Calculated properties

Within DFT (r2SCAN), Sc$_3$IrO (Cmcm) is found to have an elongation of the equilibrium shape of 1.12, a flatness of the equilibrium shape of 1.06, a share of the equilibrium shape on its main form of face of 26 %, a mean surface energy of the equilibrium shape of 1.40 J/m², a formation energy of a 5 nm particle of -1.602 eV per atom and a sphericity of the equilibrium shape of 0.95.
The (10-12) surface of HfTiN2 (P63/mmc) was studied in DFT (r2SCAN), where its work function equals 3.62 eV.